Computed values

1. CsSrSbBr6 (P312, #149), (11-20) facet, film 15.2 angstroms in thickness: DFT-r2SCAN (remark: doubtful: the cells may differ in a second way, such as a distortion that only some of them made, so their differences needn't come from the stated change) ionization potential 6.54 eV
2. MnFe5Al6 (Cmmm), (010) surface, 6.1 Å film: DFT-PBEsol near-Fermi-level density of states (DOS, window half-width ≈ 0.2 eV) 1.115 states/eV per atom, spin polarization around the Fermi energy -60.06 %, maximum local spin moment 2.506 μB
3. V11Pt (Immm, #71), (001) facet, film 6.2 angstroms in thickness: DFT-HSE06 near-Fermi-level density of states (DOS, window half-width ≈ 0.2 eV) 0.962 states/eV per atom
4. ZrWMo2S8 (P3m1, #156), point defect Bi(Mo) (site 2 of 2), sublattice concentration 1/8: r²SCAN+rVV10 substitution energy 5.54 eV